Calculated properties

compound	theory	remark	Schottky barrier Φ_n [eV]	Schottky barrier Φ_p [eV]
Tl on GaN(000-1)	r²SCAN with HSE06 band edges	this method failed its lab check	2.20	0.95
NiP on GaP(110)	r²SCAN with HSE06 band edges	this method failed its lab check	1.22	1.01